Simulation summary

Calculations on MgCdPbO4 (space group Imma) with MACE-MPA-0 (machine-learned potential) yield a mixing energy relative to Cd2PbO4 and Mg2PbO4 in the Fd-3m structure of 29.12 meV per atom.